formula	system	functional	remark	ΔG(separated reactants → reactant complex) at 25 °C [kJ mol⁻¹]	ΔG‡ (W–O cleavage, 25 °C, vs. separated reactants) [kJ mol⁻¹]	free energy of the product complex with respect to the isolated reactants at 25 °C [kJ mol⁻¹]
water-induced W–O bond scission in aqueous WO2(OH)-OWO2OH (a molecular model of WO3)	model with 3 extra explicit waters, bond hydrolysis in pure water	r²SCAN-D4/SMD//B3LYP-D4	this method missed its lab check; includes the metal's uptake of water; the metal may hold too few waters; forms with a further bridge, which can be much lower, were left out	-43.0	-5.2	-15.2